DFT-r2SCAN predicts that NbN (I41md) has a crystallographic density D_x of 8.17 g/cc and a cohesive energy (E_coh) of 6.91 eV per atom. In the lab, NbN (hexagonal) shows a density of 8.43 g/cm³. In the lab, NbN (phase not stated) shows a cohesive energy of 347 kcal/mol.
vdW-DF3-opt2 predicts that KNH₂ (potassium amide) (P2₁/m) has a crystallographic density D_x of 1.78 g/cc and a decomposition energy ΔE_d (compound minus competing phases) of -79 meV/atom. Experiment gives it a density of 1.62 g/cm³.
DFT-r2SCAN predicts that Pd₂SnYb (Fm-3m) has a crystallographic density D_x of 11.06 g/cc, a decomposition energy ΔE_d (compound minus competing phases) of 14 meV/atom, a cohesive energy (E_coh) of 4.17 eV per atom and a N(E_F) of 1.56 per eV per atom.
r²SCAN+D4 predicts that ZrCl₃ (zirconium trichloride) (P-62m) has a crystallographic density D_x of 3.01 g/cc and a decomposition energy ΔE_d (compound minus competing phases) of 3 meV/atom. In the lab, ZrCl3 (phase not stated) shows a density of 3.05 g/cm³.
DFT-PBEsol predicts that CHf₃Sn (Pm-3m) has a crystallographic density D_x of 12.38 g/cc and a N(E_F) of 0.70 per eV per atom.
DFT-PBEsol gives GaGe₃Si₆ (I-4m2) a crystallographic density D_x of 3.59 g/cc and a N(E_F) of 0.12 per eV per atom.
r²SCAN+rVV10 predicts that AgCl₃K₂ (Imm2) has a crystallographic density D_x of 3.04 g/cc and a cohesive energy (E_coh) of 3.21 eV per atom.
DFT-r2SCAN predicts that F₆HfZn (P2₁/c) has a crystallographic density D_x of 4.98 g/cc, a decomposition energy ΔE_d (compound minus competing phases) of 11 meV/atom and a cohesive energy (E_coh) of 5.15 eV per atom.
DFT-r2SCAN gives AgInSe₂ (silver indium selenide) (R-3m) a crystallographic density D_x of 7.00 g/cc, a decomposition energy ΔE_d (compound minus competing phases) of 66 meV/atom and a cohesive energy (E_coh) of 3.05 eV per atom. In experiments on AgInSe2 (I-42d), the cohesive energy is 3.122 eV per atom (mass spectrometry). In experiments on AgInSe2 (chalcopyrite, I-42d), the density is 5.81 g/cm³ (X-ray).
DFT-r2SCAN predicts that CdPb₂Pd₃ (P6/mmm) has a crystallographic density D_x of 10.85 g/cc, a decomposition energy ΔE_d (compound minus competing phases) of 67 meV/atom, a cohesive energy (E_coh) of 3.45 eV per atom and a N(E_F) of 0.68 per eV per atom.
DFT-r2SCAN predicts that PdSc₂Tc (P4/mmm) has a crystallographic density D_x of 7.07 g/cc, a decomposition energy ΔE_d (compound minus competing phases) of 22 meV/atom, a cohesive energy (E_coh) of 5.19 eV per atom and a N(E_F) of 0.84 per eV per atom.
r²SCAN+U+rVV10 predicts that MnBr2 (I-42d) has a crystallographic density D_x of 3.86 g/cc and a decomposition energy ΔE_d (compound minus competing phases) of 90 meV/atom. In the lab, MnBr2 (P-3m1) shows a density of 4.38 g/cm³ (given as specific gravity).
DFT-r2SCAN predicts that TaPdAu (Ama2) has a crystallographic density D_x of 16.44 g/cc, a decomposition energy ΔE_d (compound minus competing phases) of 20 meV/atom, a cohesive energy (E_coh) of 5.46 eV per atom and a N(E_F) of 0.31 per eV per atom.
r²SCAN+rVV10 gives AgCuI₄Tl₂ (I-42m) a crystallographic density D_x of 7.09 g/cc, a decomposition energy ΔE_d (compound minus competing phases) of 21 meV/atom and a cohesive energy (E_coh) of 2.70 eV per atom.
r²SCAN+rVV10 gives AsCdSb₇ (Cm) (spin-unpolarized) a crystallographic density D_x of 6.78 g/cc, a cohesive energy (E_coh) of 2.61 eV per atom and a N(E_F) of 0.323 per eV per atom.
vdW-DF-cx gives Br₁₄Ca₅Ge₅H₂ (P3m1) a crystallographic density D_x of 3.66 g/cc and a decomposition energy ΔE_d (compound minus competing phases) of 43 meV/atom.
DFT-r2SCAN gives CdSSe₂Si (C2/m) a crystallographic density D_x of 4.15 g/cc, a decomposition energy ΔE_d (compound minus competing phases) of 18 meV/atom and a cohesive energy (E_coh) of 3.43 eV per atom.
r²SCAN+rVV10 gives AlMg₂SbTe₂ (Imm2) a crystallographic density D_x of 3.92 g/cc, a decomposition energy ΔE_d (compound minus competing phases) of 71 meV/atom and a cohesive energy (E_coh) of 3.22 eV per atom.
DFT-r2SCAN gives Ca4YO(BO3)3 (Cm) a crystallographic density D_x of 3.29 g/cc, a decomposition energy ΔE_d (compound minus competing phases) of 2 meV/atom and a cohesive energy (E_coh) of 6.54 eV per atom. In the lab, it shows a density of 3.31 g/cm³ (single crystal).
r²SCAN+rVV10 predicts that CsPSe₃ (Pbcm) has a crystallographic density D_x of 4.08 g/cc, a decomposition energy ΔE_d (compound minus competing phases) of 77 meV/atom and a cohesive energy (E_coh) of 3.08 eV per atom.
DFT-r2SCAN gives C15 HfW2 (Fd-3m) a crystallographic density D_x of 16.61 g/cc, a decomposition energy ΔE_d (compound minus competing phases) of -166 meV/atom, a cohesive energy (E_coh) of 7.60 eV per atom and a N(E_F) of 0.36 per eV per atom. In the lab, HfW2 (Fd-3m) shows a density of 17.03 g/cm³ (Cu2Mg type).
r²SCAN+rVV10 predicts that Ba₃N₂O₃W (I4cm) has a crystallographic density D_x of 6.79 g/cc, a decomposition energy ΔE_d (compound minus competing phases) of -25 meV/atom and a cohesive energy (E_coh) of 5.91 eV per atom.
DFT-r2SCAN gives L10 AuCu a crystallographic density D_x of 14.82 g/cc, a decomposition energy ΔE_d (compound minus competing phases) of -5 meV/atom and a N(E_F) of 0.29 per eV per atom. As measured, AuCu (tetra-auricupride, P4/mmm) has a density of 15.03 g/cm³.
DFT-r2SCAN gives O₆PtSr₂Ti (I4/m) a crystallographic density D_x of 7.06 g/cc, a decomposition energy ΔE_d (compound minus competing phases) of 0 meV/atom and a cohesive energy (E_coh) of 5.69 eV per atom.